[r²SCAN+rVV10] MgSn2Sb2 [P1, #1]: ΔEf = -0.1 eV atom⁻¹
[r²SCAN] Ca2CuNiN2 [P42/mnm]: largest atomic magnetic moment = 0.64 Bohr magnetons, μ_0M_s = 0.13 T, unsigned degree of spin polarisation at EF = 100 %, ferromagnetic stabilization energy relative to the lowest competing magnetic order = 14 meV per magnetic atom
[r²SCAN+U] Ca4V3O7 [Immm, #71]: calculated energy band gap = 0.7 eV
[HSE] TlCd5O(OH)6F5 [Pm, #6]: calculated energy band gap = 2.4 eV